1. NaSeO2Cl [P21/m]: HSE06 calculated band gap 3.53 eV
2. Ba3Ho2OsO9 [P-3m1]: HSE06 (remark: 4f levels left out) calculated band gap 0.91 eV
3. MgCuAs [P4/nmm]: HSE06 calculated band gap 0.23 eV
4. K2Co3AcF12 [R-3]: r2SCAN+U calculated band gap 0.00 eV
5. Mg2PtGa2 [C2/m]: r²SCAN calculated band gap 0.00 eV
6. YbOsSi [P4/nmm]: HSE06 calculated band gap 0.00 eV
7. TlCeAlS4 [P21/m]: HSE06 calculated band gap 1.37 eV
8. Ti2Pd4Cu3 [C2/m]: r²SCAN calculated band gap 0.00 eV
9. Na2Ag(CO3)2 [P21/c]: r²SCAN calculated band gap 0.62 eV
10. C12H20Cl2ORuS [P-1]: HSE06 calculated band gap 3.62 eV
11. ZrAuIn [P63/mmc]: HSE06 calculated band gap 0.00 eV
12. Hf2Cr2Si2C [C2/m]: r²SCAN calculated band gap 0.00 eV
13. FePO4 [I-4]: HSE06 calculated band gap 4.48 eV
14. BaAs2Te4 [Fdd2]: HSE06 calculated band gap 0.83 eV
15. Cs2HgTe2 [I4/mmm]: HSE06 calculated band gap 2.38 eV
16. Rb3Mn2GeBr9 [P-3m1]: r2SCAN+U+rVV10 calculated band gap 2.56 eV